Relaxed structures from a DFT study of La on Al's site in Al2O3 (R-3c)

They can include metastable forms and reference structures, such as a clean host or a free molecule. Learned potentials proposed many of the starting structures, and made any amorphous part.

A periodic cell (Al75LaO114, charge +2, net moment 2 μB), relaxed in HSE06:
190
Lattice="4.7529 10.9763 -4.3267 7.1293 -9.6043 -4.3267 -11.8822 -1.372 -4.3267" pbc="T T T"
O -0.734 -1.497 -11.885
O 1.642 0.112 -11.914
O -0.899 1.376 -11.923
Al -0.006 -0.003 -11.052
Al 0.021 -2.736 -10.56
Al -2.364 1.382 -10.581
Al 2.376 1.368 -10.549
O -4.006 -1.259 -9.754
O -4.009 1.283 -9.751
O -1.637 -5.363 -9.733
O -3.814 -4.118 -9.741
O 0.92 -4.12 -9.725
O -1.634 -2.853 -9.718
O 3.097 -2.851 -9.741
O 0.734 -1.253 -9.734
O 5.471 -1.261 -9.747
O -1.449 0.006 -9.747
O 3.297 -0.002 -9.742
O 0.729 1.26 -9.744
O 5.474 1.26 -9.738
O -1.642 2.86 -9.745
O 3.106 2.854 -9.747
O -3.823 4.116 -9.729
O 0.926 4.104 -9.74
O -1.652 5.381 -9.727
Al -4.767 -5.455 -8.869
Al 0.023 -5.481 -8.869
Al -2.359 -1.358 -8.897
Al 2.379 -1.369 -8.888
Al 7.115 -1.366 -8.909
Al 0.002 2.737 -8.896
Al 4.752 2.746 -8.902
Al -4.738 2.766 -8.894
Al -2.385 6.839 -8.876
Al -4.686 0.068 -8.482
Al -4.762 -8.191 -8.372
Al -2.375 -4.11 -8.382
Al 2.368 -4.104 -8.405
Al 0.012 0.003 -8.406
Al 4.743 0.007 -8.41
Al 9.511 0 -8.415
Al -2.365 4.118 -8.412
Al 2.378 4.103 -8.411
Al -4.793 8.203 -8.386
O -5.556 -1.396 -7.702
O -0.929 -9.611 -7.583
O -3.1 -8.345 -7.591
O -0.74 -6.77 -7.607
O -3.298 -5.477 -7.559
O 1.452 -5.491 -7.568
O -5.486 -4.211 -7.565
O -0.728 -4.239 -7.571
O 4 -4.216 -7.561
O -3.116 -2.629 -7.571
O 1.645 -2.632 -7.573
O 6.395 -2.63 -7.588
O -0.926 -1.374 -7.578
O 3.838 -1.383 -7.587
O 8.591 -1.382 -7.572
O -3.092 -0.105 -7.586
O 1.656 -0.113 -7.567
O 6.407 -0.117 -7.584
O -5.398 1.513 -7.568
O -0.738 1.485 -7.589
O 4.025 1.494 -7.576
O 8.789 1.485 -7.576
O 1.452 2.738 -7.575
O 6.215 2.746 -7.587
O -3.272 2.762 -7.565
O -5.474 4.003 -7.558
O -0.728 4.005 -7.586
O 4.039 4.021 -7.594
O 8.788 4.006 -7.573
O -7.863 5.576 -7.561
O -3.111 5.604 -7.572
O 1.651 5.596 -7.58
O -5.685 6.842 -7.551
O -0.936 6.86 -7.572
O -3.118 8.137 -7.603
O -5.489 -6.728 -7.549
O -7.286 -0.204 -7.518
Al 7.135 1.375 -6.77
Al -0.004 5.483 -6.765
Al -7.135 -6.86 -6.723
Al -2.373 -6.858 -6.721
Al 2.377 -6.857 -6.719
Al -4.706 -2.804 -6.67
Al -0.001 -2.749 -6.732
Al 4.75 -2.742 -6.738
Al 9.54 -2.678 -6.677
Al -6.961 1.437 -6.665
Al -2.368 1.373 -6.735
Al 2.376 1.373 -6.682
Al -4.752 5.488 -6.718
Al 4.756 5.497 -6.745
Al -2.376 9.599 -6.721
Al -2.378 -1.374 -6.256
Al 2.376 -1.378 -6.26
Al 7.15 -1.38 -6.277
Al -0.012 2.734 -6.271
Al 4.767 2.763 -6.284
Al 2.369 6.882 -6.271
Al 2.372 -9.594 -6.231
Al -4.757 -5.511 -6.231
Al 0.004 -5.489 -6.237
Al 4.705 -5.449 -6.24
Al -4.689 2.769 -6.244
Al 7.121 6.817 -6.247
Al -2.39 6.861 -6.247
Al -7.128 -1.422 -6.113
Al -9.465 2.77 -6.121
O -8.821 -1.438 -5.49
O 3.181 0.08 -5.459
O -8.593 1.29 -5.518
O 5.709 1.382 -5.451
O 3.113 2.723 -5.472
O 3.11 -8.115 -5.4
O 0.92 -6.865 -5.419
O 5.662 -6.833 -5.388
O -1.648 -5.61 -5.42
O 3.089 -5.595 -5.4
O -8.784 -4.014 -5.402
O -4.029 -4.022 -5.395
O 0.72 -4.012 -5.407
O 5.473 -3.999 -5.395
O -6.193 -2.759 -5.405
O -1.472 -2.758 -5.426
O 3.296 -2.739 -5.393
O -4.031 -1.495 -5.412
O 0.71 -1.51 -5.43
O 5.515 -1.517 -5.431
O -1.673 0.111 -5.418
O 0.865 1.345 -5.446
O -3.822 1.378 -5.4
O -6.374 2.63 -5.39
O -1.651 2.64 -5.403
O -4.025 4.24 -5.398
O 0.703 4.249 -5.449
O 5.486 4.228 -5.399
O -1.481 5.487 -5.419
O 3.315 5.531 -5.427
O 5.483 6.737 -5.395
O 0.715 6.754 -5.423
O 3.091 8.343 -5.399
O 0.916 9.608 -5.405
O 7.855 -5.569 -5.338
O -6.365 0.101 -5.336
Al 4.825 -0.048 -4.695
Al 2.379 4.204 -4.706
Al 4.749 -8.231 -4.559
Al -2.371 -4.131 -4.573
Al 2.36 -4.12 -4.562
Al -0.046 -0.045 -4.618
Al -2.397 4.115 -4.56
Al 4.731 8.205 -4.55
Al -9.528 -0.01 -4.516
Al -4.712 -0.002 -4.538
Al 2.38 -6.863 -4.086
Al 4.735 -2.752 -4.079
Al -4.753 -2.748 -4.052
Al -0.022 -2.748 -4.089
Al -2.367 1.385 -4.087
Al -0.085 5.504 -4.147
Al 4.771 5.474 -4.084
Al -7.087 1.348 -4.032
La 2.42 1.421 -3.559
O 1.622 5.468 -3.363
O -0.93 -4.117 -3.253
O -0.838 -1.295 -3.268
O -0.686 1.285 -3.253
O 1.653 -5.4 -3.237
O 3.827 -4.116 -3.233
O -3.123 -2.868 -3.24
O 1.628 -2.925 -3.236
O -5.475 -1.265 -3.233
O 4.03 -1.232 -3.233
O 1.272 -0.342 -3.233
O -3.298 0.012 -3.24
O -5.464 1.262 -3.218
O -3.105 2.859 -3.234
O 1.449 3.387 -3.2
O 3.828 4.07 -3.236
O -0.98 4.164 -3.235
Al 2.358 -1.505 -2.375
Al -2.421 -1.381 -2.403
Al -0.134 2.821 -2.338
Al -0.05 -0.075 -1.928
O 0.786 1.495 -1.209
O -1.658 -0.107 -1.078
O 0.907 -1.407 -1.033

A periodic cell (Al75LaO114, charge +1, net moment 1 μB), relaxed in HSE06:
190
Lattice="4.7529 10.9763 -4.3267 7.1293 -9.6043 -4.3267 -11.8822 -1.372 -4.3267" pbc="T T T"
O -0.73 -1.49 -11.888
O 1.646 0.116 -11.912
O -0.903 1.377 -11.92
Al -0.004 -0.001 -11.054
Al 0.015 -2.743 -10.564
Al -2.364 1.381 -10.581
Al 2.374 1.37 -10.559
O -4.007 -1.252 -9.752
O -1.638 -5.371 -9.731
O -3.823 -4.105 -9.726
O 0.924 -4.121 -9.725
O -1.639 -2.853 -9.733
O 3.1 -2.852 -9.741
O 0.733 -1.256 -9.736
O 5.472 -1.257 -9.746
O -1.449 0.005 -9.746
O 3.296 -0.002 -9.746
O -4.009 1.284 -9.745
O 0.729 1.259 -9.743
O 5.471 1.262 -9.742
O -1.641 2.859 -9.74
O 3.103 2.853 -9.748
O -3.822 4.114 -9.727
O 0.923 4.103 -9.738
O -1.65 5.377 -9.726
Al -4.764 -5.46 -8.877
Al 0.004 -5.483 -8.881
Al -2.359 -1.365 -8.902
Al 2.379 -1.371 -8.892
Al 7.12 -1.368 -8.905
Al 0.003 2.736 -8.887
Al 4.748 2.746 -8.9
Al -4.74 2.764 -8.89
Al -2.384 6.836 -8.871
Al -4.689 0.062 -8.472
Al -4.761 -8.198 -8.398
Al -2.375 -4.12 -8.415
Al 2.369 -4.112 -8.406
Al 0.013 0.001 -8.406
Al 4.742 0.006 -8.41
Al 9.51 0.006 -8.413
Al -2.359 4.116 -8.407
Al 2.374 4.103 -8.407
Al -4.791 8.21 -8.384
O -5.558 -1.398 -7.684
O -0.93 -9.608 -7.588
O -3.103 -8.344 -7.593
O -0.737 -6.769 -7.597
O -5.49 -6.735 -7.553
O -3.303 -5.479 -7.56
O 1.451 -5.493 -7.57
O -5.491 -4.216 -7.562
O -0.731 -4.239 -7.574
O 4.001 -4.217 -7.561
O -3.109 -2.633 -7.574
O 1.645 -2.637 -7.574
O 6.406 -2.624 -7.579
O -0.924 -1.377 -7.58
O 3.84 -1.392 -7.595
O 8.584 -1.344 -7.569
O -3.091 -0.106 -7.584
O 1.659 -0.117 -7.571
O 6.398 -0.111 -7.582
O -5.401 1.516 -7.562
O -0.736 1.483 -7.59
O 4.024 1.493 -7.579
O 8.786 1.494 -7.576
O 1.452 2.736 -7.571
O 6.213 2.746 -7.587
O -3.269 2.76 -7.562
O -5.475 4.005 -7.56
O -0.725 4.005 -7.574
O 4.038 4.018 -7.598
O 8.786 4.008 -7.573
O -7.839 5.592 -7.564
O -3.107 5.601 -7.569
O 1.647 5.593 -7.576
O -0.936 6.858 -7.57
O -3.117 8.137 -7.603
O -7.251 -0.203 -7.521
O -5.675 6.847 -7.549
Al 7.133 1.377 -6.766
Al -7.132 -6.862 -6.722
Al -2.377 -6.858 -6.728
Al 2.377 -6.855 -6.722
Al -4.703 -2.806 -6.68
Al -0.004 -2.754 -6.734
Al 4.758 -2.747 -6.743
Al 9.525 -2.692 -6.734
Al -2.363 1.371 -6.732
Al 2.377 1.373 -6.668
Al -6.982 1.457 -6.658
Al -4.751 5.489 -6.718
Al -0.005 5.487 -6.731
Al 4.749 5.489 -6.74
Al -2.378 9.599 -6.723
Al -2.379 -1.38 -6.26
Al 2.377 -1.384 -6.265
Al 7.158 -1.376 -6.275
Al 0.001 2.735 -6.252
Al -9.553 2.829 -6.255
Al 4.755 2.762 -6.278
Al 2.369 6.866 -6.255
Al 2.369 -9.593 -6.235
Al -4.756 -5.513 -6.237
Al -0.001 -5.493 -6.244
Al 4.72 -5.461 -6.244
Al -4.687 2.769 -6.242
Al 7.12 6.811 -6.248
Al -2.38 6.857 -6.238
Al -7.111 -1.424 -6.117
O -8.814 -1.437 -5.495
O 3.197 0.064 -5.48
O -8.602 1.318 -5.535
O 0.864 1.326 -5.453
O 3.113 2.717 -5.469
O 3.108 -8.117 -5.401
O 0.92 -6.865 -5.419
O 5.663 -6.848 -5.401
O -1.651 -5.611 -5.419
O 3.094 -5.598 -5.402
O 7.835 -5.573 -5.355
O -8.782 -4.018 -5.403
O -4.03 -4.025 -5.397
O 0.719 -4.018 -5.408
O 5.47 -4.001 -5.394
O -6.193 -2.765 -5.402
O -1.473 -2.764 -5.426
O 3.295 -2.743 -5.394
O -4.032 -1.497 -5.412
O 0.708 -1.516 -5.431
O 5.518 -1.523 -5.431
O -1.676 0.104 -5.421
O -3.821 1.376 -5.398
O 5.711 1.382 -5.45
O -6.368 2.636 -5.387
O -1.646 2.636 -5.398
O -4.014 4.241 -5.398
O 5.492 4.227 -5.404
O 0.71 4.257 -5.431
O -1.463 5.497 -5.405
O 3.31 5.511 -5.418
O 5.483 6.735 -5.399
O 0.718 6.762 -5.423
O 3.089 8.338 -5.395
O 0.91 9.61 -5.409
O -6.369 0.104 -5.333
Al 4.837 -0.055 -4.7
Al 4.75 -8.23 -4.562
Al -2.375 -4.135 -4.567
Al 2.36 -4.125 -4.565
Al -0.05 -0.047 -4.612
Al -2.372 4.129 -4.558
Al 2.356 4.186 -4.623
Al -9.525 0.011 -4.535
Al -4.716 -0.003 -4.538
Al 4.733 8.202 -4.547
Al 2.379 -6.866 -4.087
Al -4.754 -2.754 -4.054
Al -0.026 -2.754 -4.088
Al 4.736 -2.756 -4.082
Al -2.371 1.382 -4.084
Al 0.004 5.506 -4.085
Al 4.761 5.475 -4.091
Al -7.098 1.355 -4.042
La 2.457 1.366 -3.546
O -0.85 -1.312 -3.267
O -0.709 1.254 -3.25
O 3.835 4.065 -3.254
O 1.678 5.5 -3.27
O 1.651 -5.404 -3.238
O -0.932 -4.124 -3.249
O 3.827 -4.119 -3.232
O -3.126 -2.875 -3.24
O 1.629 -2.933 -3.237
O -5.479 -1.268 -3.236
O 4.025 -1.231 -3.237
O 1.252 -0.366 -3.226
O -3.305 0.007 -3.241
O -5.469 1.263 -3.22
O -3.105 2.859 -3.235
O 1.428 3.21 -3.233
O -0.975 4.165 -3.231
Al 2.354 -1.513 -2.371
Al -2.428 -1.391 -2.402
Al -0.105 2.799 -2.373
Al -0.057 -0.081 -1.923
O 0.767 1.47 -1.182
O -1.665 -0.115 -1.074
O 0.909 -1.413 -1.029

A periodic cell (Al75LaO114), relaxed in HSE06:
190
Lattice="4.7529 10.9763 -4.3267 7.1293 -9.6043 -4.3267 -11.8822 -1.372 -4.3267" pbc="T T T"
O -0.731 -1.485 -11.889
O 1.65 0.116 -11.917
O -0.903 1.376 -11.921
Al -0.001 0.001 -11.056
Al 0.018 -2.739 -10.567
Al -2.371 1.375 -10.572
Al 2.376 1.372 -10.568
O -1.64 -5.36 -9.727
O -3.826 -4.1 -9.721
O 0.924 -4.119 -9.727
O 3.1 -2.851 -9.741
O -1.634 -2.848 -9.737
O -4.001 -1.257 -9.75
O 0.737 -1.254 -9.74
O 5.473 -1.253 -9.745
O -1.445 0.003 -9.745
O 3.296 0.003 -9.747
O -4.007 1.264 -9.733
O 0.73 1.261 -9.747
O 5.471 1.266 -9.74
O -1.643 2.857 -9.741
O 3.103 2.854 -9.747
O -3.826 4.106 -9.727
O 0.921 4.105 -9.74
O -1.653 5.376 -9.727
Al -4.767 -5.459 -8.873
Al 0.005 -5.486 -8.884
Al -2.362 -1.367 -8.897
Al 2.381 -1.367 -8.891
Al 7.118 -1.361 -8.897
Al -4.739 2.736 -8.888
Al 0.001 2.738 -8.891
Al 4.747 2.746 -8.891
Al -2.377 6.855 -8.884
Al -4.754 -8.202 -8.396
Al -2.368 -4.122 -8.412
Al 2.368 -4.109 -8.409
Al -4.733 -0.014 -8.41
Al 0.014 0.003 -8.407
Al 4.743 0.011 -8.407
Al 9.507 0.01 -8.412
Al -2.366 4.12 -8.409
Al 2.372 4.103 -8.407
Al -4.779 8.216 -8.396
O -0.926 -9.605 -7.591
O -3.101 -8.347 -7.591
O -0.733 -6.766 -7.594
O -5.49 -6.747 -7.551
O -3.297 -5.484 -7.563
O 1.454 -5.493 -7.571
O -5.489 -4.243 -7.564
O -0.721 -4.24 -7.574
O 3.998 -4.213 -7.561
O -3.07 -2.647 -7.569
O 1.646 -2.635 -7.576
O 6.4 -2.618 -7.575
O -5.555 -1.466 -7.597
O -0.913 -1.372 -7.578
O 3.839 -1.388 -7.599
O 8.58 -1.335 -7.569
O -7.391 -0.101 -7.552
O -3.091 -0.117 -7.575
O 1.66 -0.115 -7.575
O 6.398 -0.104 -7.578
O -5.401 1.511 -7.558
O -0.746 1.486 -7.599
O 4.023 1.495 -7.575
O 8.785 1.496 -7.574
O 1.447 2.736 -7.575
O 6.212 2.744 -7.576
O -3.271 2.761 -7.561
O -5.475 4.005 -7.562
O -0.729 4.008 -7.576
O 4.036 4.019 -7.599
O 8.784 4.006 -7.571
O -7.839 5.6 -7.564
O -3.108 5.604 -7.571
O 1.644 5.593 -7.578
O -5.671 6.851 -7.551
O -0.935 6.861 -7.574
O -3.117 8.135 -7.594
Al -7.131 -6.863 -6.722
Al -2.376 -6.859 -6.729
Al 2.375 -6.857 -6.722
Al -4.703 -2.79 -6.732
Al 0.001 -2.753 -6.733
Al 4.754 -2.736 -6.736
Al 9.52 -2.678 -6.732
Al -7.016 1.437 -6.695
Al -2.37 1.368 -6.736
Al 2.376 1.372 -6.654
Al 7.137 1.377 -6.733
Al -4.749 5.488 -6.722
Al -0.008 5.492 -6.733
Al 4.746 5.485 -6.736
Al -2.376 9.603 -6.729
Al -7.02 -1.378 -6.251
Al -2.379 -1.387 -6.257
Al 2.384 -1.373 -6.259
Al 7.143 -1.366 -6.257
Al -0.004 2.738 -6.259
Al -9.555 2.842 -6.251
Al 4.75 2.751 -6.259
Al 2.365 6.87 -6.257
Al 2.363 -9.591 -6.24
Al -4.758 -5.506 -6.24
Al 0 -5.494 -6.246
Al 4.714 -5.455 -6.246
Al -4.705 2.761 -6.246
Al 7.12 6.81 -6.246
Al -2.382 6.864 -6.246
O -8.785 -1.442 -5.511
O 3.19 0.069 -5.476
O -8.617 1.346 -5.511
O 0.84 1.319 -5.476
O 3.098 2.729 -5.476
O 3.105 -8.116 -5.4
O 0.919 -6.865 -5.415
O 5.658 -6.847 -5.402
O -1.651 -5.61 -5.418
O 3.092 -5.599 -5.4
O -8.782 -4.024 -5.402
O -4.027 -4.021 -5.41
O 0.722 -4.022 -5.406
O 5.468 -3.998 -5.398
O -6.198 -2.76 -5.401
O -1.465 -2.766 -5.423
O 3.291 -2.747 -5.399
O -4.014 -1.496 -5.394
O 0.708 -1.52 -5.434
O 5.502 -1.506 -5.421
O -1.679 0.105 -5.421
O -3.82 1.38 -5.398
O 5.716 1.374 -5.434
O -6.382 2.639 -5.402
O -1.648 2.64 -5.399
O -4.019 4.238 -5.4
O 5.487 4.224 -5.399
O 0.705 4.263 -5.434
O -1.468 5.502 -5.406
O 3.306 5.518 -5.421
O 5.482 6.735 -5.398
O 0.713 6.768 -5.423
O 3.087 8.341 -5.394
O 0.907 9.614 -5.41
O 7.828 -5.569 -5.349
O -6.36 0.122 -5.349
Al 4.748 -8.229 -4.557
Al -2.38 -4.131 -4.57
Al 2.363 -4.124 -4.561
Al -0.057 -0.056 -4.618
Al -9.506 0 -4.553
Al 4.829 -0.021 -4.618
Al -2.377 4.132 -4.561
Al 2.356 4.193 -4.618
Al -4.721 -0.002 -4.546
Al 4.735 8.206 -4.546
Al 2.375 -6.871 -4.082
Al -0.022 -2.754 -4.083
Al -4.762 -2.748 -4.085
Al 4.741 -2.746 -4.087
Al -7.102 1.358 -4.07
Al -2.372 1.384 -4.087
Al 0.002 5.513 -4.083
Al 4.76 5.479 -4.087
La 2.376 1.372 -3.533
O -0.869 -1.317 -3.271
O 4.016 -1.238 -3.253
O -0.704 1.257 -3.253
O 3.817 4.097 -3.253
O 1.67 5.527 -3.271
O 1.65 -5.408 -3.235
O -0.933 -4.124 -3.248
O 3.829 -4.12 -3.235
O -3.134 -2.878 -3.242
O 1.633 -2.938 -3.231
O -5.478 -1.262 -3.236
O 1.231 -0.409 -3.225
O -3.307 0.015 -3.237
O -5.474 1.268 -3.224
O -3.107 2.86 -3.235
O 1.407 3.254 -3.226
O -0.985 4.171 -3.231
Al 2.376 -1.503 -2.369
Al -2.441 -1.392 -2.405
Al -0.113 2.81 -2.369
Al -0.06 -0.092 -1.924
O 0.767 1.469 -1.185
O -1.667 -0.112 -1.074
O 0.909 -1.413 -1.022

A periodic cell (Al75LaO114, charge +2, net moment 2 μB), relaxed in DD-r2SCAN (32.2% exact exchange):
190
Lattice="4.7188 10.8976 -4.2966 7.0782 -9.5354 -4.2966 -11.797 -1.3622 -4.2966" pbc="T T T"
O -0.73 -1.486 -11.803
O 1.628 0.108 -11.829
O -0.892 1.365 -11.844
Al -0.007 -0.004 -10.975
Al 0.024 -2.716 -10.49
Al -2.344 1.373 -10.515
Al 2.359 1.357 -10.474
O -1.628 -5.328 -9.672
O -3.787 -4.087 -9.676
O 0.912 -4.092 -9.661
O -1.619 -2.832 -9.65
O 3.073 -2.83 -9.677
O 5.431 -1.253 -9.683
O -3.973 -1.25 -9.689
O 0.729 -1.246 -9.668
O -1.439 0.007 -9.682
O 3.272 -0.003 -9.675
O -3.977 1.281 -9.692
O 0.724 1.251 -9.677
O 5.436 1.251 -9.672
O -1.629 2.84 -9.682
O 3.085 2.833 -9.681
O -3.796 4.088 -9.665
O 0.919 4.073 -9.674
O -1.64 5.343 -9.664
Al -4.733 -5.414 -8.806
Al 0.024 -5.446 -8.812
Al 2.361 -1.359 -8.827
Al 7.063 -1.355 -8.85
Al -2.339 -1.348 -8.835
Al 0.002 2.717 -8.835
Al 4.718 2.726 -8.841
Al -4.703 2.751 -8.835
Al -2.369 6.79 -8.819
Al 2.35 -4.075 -8.35
Al 4.706 0.007 -8.353
Al 9.442 0 -8.36
Al -4.641 0.082 -8.44
Al -2.348 4.089 -8.359
Al 2.362 4.072 -8.354
Al -4.729 -8.133 -8.32
Al -2.357 -4.082 -8.323
Al 0.012 0.004 -8.349
Al -4.761 8.143 -8.332
O -5.463 -1.416 -7.691
O -0.736 -6.723 -7.559
O -3.096 8.08 -7.554
O -0.922 -9.545 -7.53
O -3.08 -8.286 -7.538
O -5.45 -6.682 -7.499
O 1.442 -5.454 -7.521
O -3.273 -5.438 -7.506
O -5.444 -4.182 -7.513
O -0.722 -4.21 -7.522
O 3.968 -4.184 -7.511
O -3.09 -2.613 -7.519
O 1.632 -2.615 -7.523
O 6.345 -2.61 -7.539
O -0.917 -1.364 -7.527
O 3.81 -1.374 -7.537
O 8.53 -1.371 -7.521
O -7.215 -0.223 -7.458
O -3.068 -0.101 -7.538
O 1.644 -0.112 -7.517
O 6.36 -0.115 -7.535
O -5.351 1.499 -7.521
O -0.734 1.475 -7.54
O 3.996 1.483 -7.525
O 8.726 1.475 -7.528
O -3.247 2.743 -7.516
O 1.442 2.718 -7.525
O 6.171 2.728 -7.539
O -5.436 3.974 -7.509
O -0.724 3.977 -7.538
O 4.01 3.993 -7.544
O 8.726 3.979 -7.527
O -7.808 5.536 -7.509
O -3.09 5.563 -7.524
O 1.639 5.554 -7.53
O -5.644 6.792 -7.501
O -0.93 6.812 -7.526
Al -7.085 -6.81 -6.68
Al -2.356 -6.81 -6.674
Al 2.36 -6.808 -6.675
Al -0.001 -2.731 -6.687
Al 4.713 -2.721 -6.691
Al -2.35 1.364 -6.689
Al 7.084 1.367 -6.731
Al -4.718 5.447 -6.675
Al -0.005 5.444 -6.724
Al 4.721 5.456 -6.699
Al -2.359 9.53 -6.673
Al -4.662 -2.797 -6.616
Al 9.476 -2.648 -6.623
Al -6.902 1.406 -6.629
Al 2.357 1.363 -6.631
Al 2.355 -9.524 -6.191
Al -4.723 -5.476 -6.19
Al 0.004 -5.451 -6.198
Al 4.672 -5.41 -6.201
Al -2.358 -1.363 -6.215
Al 2.358 -1.366 -6.218
Al 7.096 -1.369 -6.238
Al -4.657 2.747 -6.205
Al -0.012 2.713 -6.23
Al 4.732 2.742 -6.244
Al -2.377 6.814 -6.21
Al 2.352 6.831 -6.229
Al 7.068 6.768 -6.207
Al -7.097 -1.408 -6.057
Al -9.388 2.732 -6.064
O -8.526 1.27 -5.471
O 3.089 -8.057 -5.366
O 0.912 -6.816 -5.385
O 5.625 -6.783 -5.358
O -1.635 -5.57 -5.385
O 3.068 -5.555 -5.366
O -8.722 -3.986 -5.368
O -4 -3.999 -5.356
O 0.715 -3.986 -5.373
O 5.435 -3.969 -5.36
O -6.148 -2.734 -5.376
O -1.463 -2.741 -5.391
O 3.271 -2.719 -5.358
O -4 -1.485 -5.377
O 0.704 -1.5 -5.395
O 5.473 -1.501 -5.393
O -8.77 -1.432 -5.444
O -1.659 0.11 -5.382
O 3.156 0.078 -5.425
O 0.856 1.336 -5.414
O -3.795 1.367 -5.365
O 5.672 1.375 -5.416
O -6.329 2.605 -5.359
O -1.64 2.622 -5.368
O 3.092 2.705 -5.439
O -3.998 4.209 -5.364
O 0.693 4.22 -5.416
O 5.447 4.196 -5.364
O -1.478 5.447 -5.389
O 3.287 5.488 -5.389
O 0.706 6.708 -5.391
O 5.443 6.687 -5.36
O 3.067 8.281 -5.363
O 0.908 9.539 -5.37
O 7.803 -5.525 -5.296
O -6.315 0.093 -5.295
Al 4.781 -0.037 -4.66
Al 2.356 4.166 -4.675
Al -0.041 -0.043 -4.587
Al 4.717 -8.17 -4.533
Al -2.352 -4.103 -4.541
Al 2.343 -4.091 -4.533
Al -9.464 -0.012 -4.476
Al -4.674 -0.002 -4.505
Al -2.385 4.084 -4.531
Al 4.695 8.143 -4.52
Al 2.364 -6.813 -4.062
Al -0.024 -2.729 -4.064
Al 4.702 -2.73 -4.053
Al -2.346 1.375 -4.061
Al 4.733 5.431 -4.056
Al -0.102 5.467 -4.133
Al -4.719 -2.728 -4.024
Al -7.037 1.336 -4.009
La 2.404 1.42 -3.513
O 1.607 5.472 -3.373
O 1.64 -5.363 -3.217
O -0.924 -4.088 -3.232
O 3.8 -4.087 -3.214
O 1.614 -2.907 -3.216
O -3.101 -2.848 -3.219
O -5.435 -1.258 -3.211
O -0.835 -1.287 -3.249
O 4.002 -1.227 -3.208
O 1.261 -0.345 -3.212
O -3.272 0.012 -3.219
O -5.426 1.252 -3.198
O -0.676 1.281 -3.233
O -3.083 2.838 -3.215
O 1.443 3.396 -3.171
O 3.805 4.035 -3.211
O -0.976 4.14 -3.217
Al 2.336 -1.498 -2.363
Al -2.404 -1.372 -2.388
Al -0.123 2.814 -2.331
Al -0.05 -0.074 -1.918
O 0.782 1.487 -1.2
O -1.645 -0.106 -1.073
O 0.895 -1.399 -1.027
